{"formula": "CH₃C(C)CH(ads) → CH₃CC(ads) + CH(ads) on Ni(111)", "xc": "harmonic transition-state theory on RPBE//rev-vdW-DF2", "log10 of the forward rate coefficient in s⁻¹ at 200 °C": 2.5, "log10 of the forward rate coefficient in s⁻¹ at 300 °C": 4.4, "log10 of the forward rate coefficient in s⁻¹ at 400 °C": 5.8, "log10 of the reverse rate coefficient in s⁻¹ per surface site at 300 °C, for unit coverages of the reacting species": 3.9}
{"formula": "reaction Mo(CH₂CHCH₂)* + O* → Mo* + CH₂CH(CH₂)O* on Mo(111)", "xc": "harmonic transition-state theory on optB88-vdW//rev-vdW-DF2", "remark": "the same calculation in rev-vdW-DF2 missed its lab check on barriers; the saddle has no imaginary mode on a rigid slab; the saddle is only one stage's, and another may be higher; DFT didn't follow the whole path", "log10 of the forward rate coefficient in s⁻¹ per surface site at 200 °C, for unit coverages of the reactants": -9.8, "log10 of the forward rate coefficient in s⁻¹ per surface site at 300 °C, for unit coverages of the reactants": -5.9, "log10 of the forward rate coefficient in s⁻¹ per surface site at 400 °C, for unit coverages of the reactants": -3.2, "log10 of the reverse rate coefficient in s⁻¹ per surface site at 300 °C, for unit coverages of the reacting species": 7.3}
{"formula": "*MoO₂(NH₃) → *MoO(NH₂)(OH) on β-Mo₂N(001) (Mo/N termination)", "xc": "harmonic transition-state theory on optB88-vdW//rev-vdW-DF2", "remark": "the same calculation in rev-vdW-DF2 missed its lab check on barriers", "log10 of the forward rate coefficient in s⁻¹ at 200 °C": 1.5, "log10 of the forward rate coefficient in s⁻¹ at 300 °C": 3.3, "log10 of the forward rate coefficient in s⁻¹ at 400 °C": 4.6, "log₁₀ of the backward rate constant k_b (s⁻¹) at 300 °C": 6.9}
{"formula": "CCHCH₂CCCHCHC(ads) → CCH₂CHC(ads) + CCHCHC(ads) on Ru(0001)", "xc": "harmonic transition-state theory on r2SCAN+rVV10//rev-vdW-DF2", "remark": "the same calculation in rev-vdW-DF2 missed its lab check on barriers; close to its periodic image, so may depend on the cell's size", "log10 of the forward rate coefficient in s⁻¹ at 200 °C": 4.2, "log10 of the forward rate coefficient in s⁻¹ at 300 °C": 5.8, "log10 of the forward rate coefficient in s⁻¹ at 400 °C": 6.9, "log10 of the reverse rate coefficient in s⁻¹ per surface site at 300 °C, for unit coverages of the reacting species": 0.0}
{"formula": "reaction Ta((CH3)3CNH)(NH3)* → Ta((CH3)3CNH)(NH2)* + H* on N-terminated ε-TaN(10-11)", "xc": "harmonic transition-state theory on optB88-vdW//rev-vdW-DF2", "remark": "the same calculation in rev-vdW-DF2 missed its lab check on barriers; the barrier may be too low, as DFT didn't follow the whole path", "log10 of the forward rate coefficient in s⁻¹ at 200 °C": 8.3, "log10 of the forward rate coefficient in s⁻¹ at 300 °C": 9.0, "log10 of the forward rate coefficient in s⁻¹ at 400 °C": 9.5, "log10 of the reverse rate coefficient in s⁻¹ per surface site at 300 °C, for unit coverages of the reacting species": -4.0}
{"formula": "the reaction SiF* → F* + Si* on Si-terminated IrSi(011) (axes b < a < c)", "xc": "harmonic transition-state theory on RPBE//rev-vdW-DF2", "log10 of the forward rate coefficient in s⁻¹ at 200 °C": 4.2, "log10 of the forward rate coefficient in s⁻¹ at 300 °C": 5.7, "log10 of the forward rate coefficient in s⁻¹ at 400 °C": 6.7, "log10 of the reverse rate coefficient in s⁻¹ per surface site at 300 °C, for unit coverages of the reacting species": 4.4}
{"formula": "the reaction SiH4* + F* → SiH3* + HF* on Si-terminated Mo3Si(110)", "xc": "harmonic transition-state theory on r2SCAN+rVV10//rev-vdW-DF2", "remark": "the same calculation in rev-vdW-DF2 missed its lab check on barriers", "log10 of the forward rate coefficient in s⁻¹ per surface site at 200 °C, for unit coverages of the reactants": -5.5, "log10 of the forward rate coefficient in s⁻¹ per surface site at 300 °C, for unit coverages of the reactants": -2.2, "log10 of the forward rate coefficient in s⁻¹ per surface site at 400 °C, for unit coverages of the reactants": 0.1, "log10 of the reverse rate coefficient in s⁻¹ per surface site at 300 °C, for unit coverages of the reacting species": 6.3}
{"formula": "reaction Rh(C2H4)2(acac)* + O* → Rh(CH3C(O)CHC(CH2)O)(C2H4)2* + OH* on Rh(211)", "case": "acac: acetylacetonate", "xc": "harmonic transition-state theory on RPBE//rev-vdW-DF2", "log10 of the forward rate coefficient in s⁻¹ per surface site at 200 °C, for unit coverages of the reactants": 2.4, "log10 of the forward rate coefficient in s⁻¹ per surface site at 300 °C, for unit coverages of the reactants": 4.1, "log10 of the forward rate coefficient in s⁻¹ per surface site at 400 °C, for unit coverages of the reactants": 5.3, "log10 of the reverse rate coefficient in s⁻¹ per surface site at 300 °C, for unit coverages of the reacting species": -6.0}
{"formula": "the reaction CH3N(CH3)CH2CN(CH3)CH3* → CH3N(CH3)CH2C* + N(CH3)2* on Al/Ni-terminated NiAl(110)", "xc": "harmonic transition-state theory on r2SCAN+rVV10//rev-vdW-DF2", "remark": "the same calculation in rev-vdW-DF2 missed its lab check on barriers", "log10 of the forward rate coefficient in s⁻¹ at 200 °C": 7.8, "log10 of the forward rate coefficient in s⁻¹ at 300 °C": 8.9, "log10 of the forward rate coefficient in s⁻¹ at 400 °C": 9.6, "log10 of the reverse rate coefficient in s⁻¹ per surface site at 300 °C, for unit coverages of the reacting species": 5.3}
{"formula": "reaction between surface-bound NH and O that leaves OH and N adsorbed on a PtSi(011) surface terminated by silicon (axis lengths b < a < c)", "xc": "harmonic transition-state theory on rev-vdW-DF2", "remark": "this method missed its lab check on barriers; the surface itself rearranges; the barrier may be too low, as DFT didn't follow the whole path", "log10 of the forward rate coefficient in s⁻¹ per surface site at 200 °C, for unit coverages of the reactants": 2.1, "log10 of the forward rate coefficient in s⁻¹ per surface site at 300 °C, for unit coverages of the reactants": 4.0, "log10 of the forward rate coefficient in s⁻¹ per surface site at 400 °C, for unit coverages of the reactants": 5.4, "log10 of the reverse rate coefficient in s⁻¹ per surface site at 300 °C, for unit coverages of the reacting species": 5.2}
{"formula": "the reaction SiI3OC(CH3)(CHC(CH3)(O))* → SiI2OC(CH3)(CHC(CH3)(O))* + I* on Si-terminated NiSi2(111)", "xc": "harmonic transition-state theory on RPBE//rev-vdW-DF2", "remark": "a lower, chelated state may have been missed", "log10 of the forward rate coefficient in s⁻¹ at 200 °C": 6.4, "log10 of the forward rate coefficient in s⁻¹ at 300 °C": 7.6, "log10 of the forward rate coefficient in s⁻¹ at 400 °C": 8.4}
{"formula": "reaction Ti(CH3NCH2)(N(CH3)2)* → Ti(N(CH3)2)* + CH3NCH2* on Si-terminated C49-TiSi2(021) (axes a < c < b)", "xc": "harmonic transition-state theory on RPBE//rev-vdW-DF2", "log10 of the forward rate coefficient in s⁻¹ at 200 °C": 4.3, "log10 of the forward rate coefficient in s⁻¹ at 300 °C": 6.0, "log10 of the forward rate coefficient in s⁻¹ at 400 °C": 7.1, "log10 of the reverse rate coefficient in s⁻¹ per surface site at 300 °C, for unit coverages of the reacting species": 4.9}
{"formula": "reaction Ti(NH3)CpCl2* → Ti(HCl)(NH2)CpCl* on N/Ti-terminated TiN(100)", "xc": "harmonic transition-state theory on rev-vdW-DF2", "remark": "this method missed its lab check on barriers; only an estimate, as no saddle converged", "log10 of the forward rate coefficient in s⁻¹ at 200 °C": -13.5, "log10 of the forward rate coefficient in s⁻¹ at 300 °C": -8.7, "log10 of the forward rate coefficient in s⁻¹ at 400 °C": -5.3}
{"formula": "decomposition of surface-bound CH₃C(CH₃)OH to surface-bound CH₃C(CH₂)OH and hydrogen adatom on Co(0001)", "xc": "harmonic transition-state theory on r2SCAN+rVV10//rev-vdW-DF2", "remark": "the same calculation in rev-vdW-DF2 missed its lab check on barriers", "log10 of the forward rate coefficient in s⁻¹ at 200 °C": 10.2, "log10 of the forward rate coefficient in s⁻¹ at 300 °C": 10.6, "log10 of the forward rate coefficient in s⁻¹ at 400 °C": 11.0, "log10 of the reverse rate coefficient in s⁻¹ per surface site at 300 °C, for unit coverages of the reacting species": 3.8}
{"formula": "CH₃C(CH₂)NCCHN* → CH₃C(CH)NCCHN* + H* on Co/Si-terminated CoSi(100)", "xc": "harmonic transition-state theory on rev-vdW-DF2", "remark": "this method missed its lab check on barriers", "log10 of the forward rate coefficient in s⁻¹ at 200 °C": 7.2, "log10 of the forward rate coefficient in s⁻¹ at 300 °C": 8.4, "log10 of the forward rate coefficient in s⁻¹ at 400 °C": 9.3, "log10 of the reverse rate coefficient in s⁻¹ per surface site at 300 °C, for unit coverages of the reacting species": 11.4}
{"formula": "*Ta(CH₃)₃Cl + *Al(CH₃)₂Cl₂ → *Ta(CH₃)₄Cl + *Al(CH₃)Cl₂ on Al-terminated Al₃Ta(110)", "xc": "harmonic transition-state theory on r2SCAN+rVV10//rev-vdW-DF2", "remark": "the same calculation in rev-vdW-DF2 missed its lab check on barriers; the saddle is only one stage's, and another may be higher; DFT didn't follow the whole path", "log10 of the forward rate coefficient in s⁻¹ per surface site at 200 °C, for unit coverages of the reactants": -9.8, "log10 of the forward rate coefficient in s⁻¹ per surface site at 300 °C, for unit coverages of the reactants": -6.2, "log10 of the forward rate coefficient in s⁻¹ per surface site at 400 °C, for unit coverages of the reactants": -3.6, "log10 of the reverse rate coefficient in s⁻¹ per surface site at 300 °C, for unit coverages of the reacting species": -1.0}
{"formula": "surface reaction chd(ads) → cyclo[CH₂CHCHCHCHCH](ads) + H(ads) on Ir(111)", "case": "chd: 1,3-cyclohexadiene", "xc": "harmonic transition-state theory on RPBE//rev-vdW-DF2", "log10 of the forward rate coefficient in s⁻¹ at 200 °C": 7.9, "log10 of the forward rate coefficient in s⁻¹ at 300 °C": 8.8, "log10 of the forward rate coefficient in s⁻¹ at 400 °C": 9.4, "log10 of the reverse rate coefficient in s⁻¹ per surface site at 300 °C, for unit coverages of the reacting species": 4.6, "log10 of the reaction probability per incident gas molecule at 300 °C": -3.1}
{"formula": "SiH₃SiH₂SiH₂* dissociation to SiH₃SiH₂* + SiH₂* on Si-terminated WSi₂(112) (tetragonal phase)", "xc": "harmonic transition-state theory on optB88-vdW//rev-vdW-DF2", "remark": "the same calculation in rev-vdW-DF2 missed its lab check on barriers", "log10 of the forward rate coefficient in s⁻¹ at 200 °C": 4.9, "log10 of the forward rate coefficient in s⁻¹ at 300 °C": 6.3, "log10 of the forward rate coefficient in s⁻¹ at 400 °C": 7.2, "log10 of the reverse rate coefficient in s⁻¹ per surface site at 300 °C, for unit coverages of the reacting species": 2.1}
{"formula": "reaction MoH2Cp2* → MoH2(Cp)* + (Cp)* on Si-terminated hexagonal MoSi2(10-11)", "xc": "harmonic transition-state theory on RPBE//rev-vdW-DF2", "remark": "DFT didn't follow the whole path", "log10 of the forward rate coefficient in s⁻¹ at 200 °C": 2.3, "log10 of the forward rate coefficient in s⁻¹ at 300 °C": 4.3, "log10 of the forward rate coefficient in s⁻¹ at 400 °C": 5.7, "log10 of the reverse rate coefficient in s⁻¹ per surface site at 300 °C, for unit coverages of the reacting species": -8.0, "log10 of the reaction probability per incident gas molecule at 300 °C": -13.5}
{"formula": "*CH₃C(O)NCH₂ + *O → *CH₃C(O)NCH + *OH on Cu(111)", "xc": "harmonic transition-state theory on optB88-vdW//rev-vdW-DF2", "remark": "the same calculation in rev-vdW-DF2 missed its lab check on barriers", "log10 of the forward rate coefficient in s⁻¹ per surface site at 200 °C, for unit coverages of the reactants": 3.6, "log10 of the forward rate coefficient in s⁻¹ per surface site at 300 °C, for unit coverages of the reactants": 5.3, "log10 of the forward rate coefficient in s⁻¹ per surface site at 400 °C, for unit coverages of the reactants": 6.6, "log10 of the reverse rate coefficient in s⁻¹ per surface site at 300 °C, for unit coverages of the reacting species": 6.6}
{"formula": "the reaction CO* → C* + O* on Al-terminated θ-CuAl2(001)", "xc": "harmonic transition-state theory on r2SCAN+rVV10//rev-vdW-DF2", "remark": "the same calculation in rev-vdW-DF2 missed its lab check on barriers", "log10 of the forward rate coefficient in s⁻¹ at 200 °C": 11.7, "log10 of the forward rate coefficient in s⁻¹ at 300 °C": 12.0, "log10 of the forward rate coefficient in s⁻¹ at 400 °C": 12.2, "log10 of the reverse rate coefficient in s⁻¹ per surface site at 300 °C, for unit coverages of the reacting species": -8.1, "log10 of the reaction probability per incident gas molecule at 300 °C": 0.0}
{"formula": "dissociation of adsorbed RuO₃(OH) into RuO₄* and H* on Al-terminated RuAl(100)", "xc": "harmonic transition-state theory on optB88-vdW//rev-vdW-DF2", "remark": "the same calculation in rev-vdW-DF2 missed its lab check on barriers", "log10 of the forward rate coefficient in s⁻¹ at 200 °C": 0.2, "log10 of the forward rate coefficient in s⁻¹ at 300 °C": 2.3, "log10 of the forward rate coefficient in s⁻¹ at 400 °C": 3.8}
{"formula": "reaction Ru(CH3C(CH2)C(CH2)CH2)* → Ru* + CH3C(CH2)C(CH2)CH2* on Ru/Si-terminated CsCl-type RuSi(110)", "xc": "harmonic transition-state theory on r2SCAN+rVV10//rev-vdW-DF2", "remark": "the same calculation in rev-vdW-DF2 missed its lab check on barriers; a much lower path may exist; DFT didn't follow the whole path", "log10 of the forward rate coefficient in s⁻¹ at 200 °C": -18.9, "log10 of the forward rate coefficient in s⁻¹ at 300 °C": -13.2, "log10 of the forward rate coefficient in s⁻¹ at 400 °C": -9.2, "log10 of the reverse rate coefficient in s⁻¹ per surface site at 300 °C, for unit coverages of the reacting species": -2.0}
{"formula": "Al–ligand bond cleavage on Al-terminated γ-TiAl(110) (Al(CH₃CH(CH₂)CH₃)2I* → Al(CH₃CH(CH₂)CH₃)I* + CH₃CH(CH₂)CH₃*)", "xc": "harmonic transition-state theory on rev-vdW-DF2", "remark": "this method missed its lab check on barriers", "log10 of the forward rate coefficient in s⁻¹ at 200 °C": 12.4, "log10 of the forward rate coefficient in s⁻¹ at 300 °C": 12.4, "log10 of the forward rate coefficient in s⁻¹ at 400 °C": 12.4, "log10 of the reverse rate coefficient in s⁻¹ per surface site at 300 °C, for unit coverages of the reacting species": 9.8, "log10 of the reaction probability per incident gas molecule at 300 °C": 0.0}
{"formula": "*AlH₃F + *TiF₃ → *TiHF₃ + *AlH₂F on Al-terminated Al₃Ti(110)", "xc": "harmonic transition-state theory on RPBE//rev-vdW-DF2", "log10 of the forward rate coefficient in s⁻¹ per surface site at 200 °C, for unit coverages of the reactants": 10.2, "log10 of the forward rate coefficient in s⁻¹ per surface site at 300 °C, for unit coverages of the reactants": 10.6, "log10 of the forward rate coefficient in s⁻¹ per surface site at 400 °C, for unit coverages of the reactants": 10.9, "log10 of the reverse rate coefficient in s⁻¹ per surface site at 300 °C, for unit coverages of the reacting species": 5.4}
{"formula": "the reaction CH3CH2OH* → CH2CH2OH* + H* on W(110)", "xc": "harmonic transition-state theory on RPBE//rev-vdW-DF2", "log10 of the forward rate coefficient in s⁻¹ at 200 °C": 3.4, "log10 of the forward rate coefficient in s⁻¹ at 300 °C": 4.9, "log10 of the forward rate coefficient in s⁻¹ at 400 °C": 5.9, "log10 of the reverse rate coefficient in s⁻¹ per surface site at 300 °C, for unit coverages of the reacting species": 2.8, "log10 of the reaction probability per incident gas molecule at 300 °C": -9.5}
{"formula": "reaction SiClOC(CH3)(CHC(CH3)(O))* → SiOC(CH3)(CHC(CH3)(O))* + Cl* on Ni/Si-terminated NiSi(010) (axes b < a < c)", "xc": "harmonic transition-state theory on r2SCAN+rVV10//rev-vdW-DF2", "remark": "the same calculation in rev-vdW-DF2 missed its lab check on barriers", "log10 of the forward rate coefficient in s⁻¹ at 200 °C": 5.3, "log10 of the forward rate coefficient in s⁻¹ at 300 °C": 6.7, "log10 of the forward rate coefficient in s⁻¹ at 400 °C": 7.7, "log10 of the reverse rate coefficient in s⁻¹ per surface site at 300 °C, for unit coverages of the reacting species": 8.3}
{"formula": "dissociation of Al(Me-amd)Cl* into Al(Me-amd)* and Cl* on Al/Ir-terminated IrAl(110)", "case": "Me-amd: N,N'-dimethylacetamidinate", "xc": "harmonic transition-state theory on r2SCAN+rVV10//rev-vdW-DF2", "remark": "the same calculation in rev-vdW-DF2 missed its lab check on barriers", "log10 of the forward rate coefficient in s⁻¹ at 200 °C": 8.4, "log10 of the forward rate coefficient in s⁻¹ at 300 °C": 9.6, "log10 of the forward rate coefficient in s⁻¹ at 400 °C": 10.5, "log10 of the reverse rate coefficient in s⁻¹ per surface site at 300 °C, for unit coverages of the reacting species": 9.3}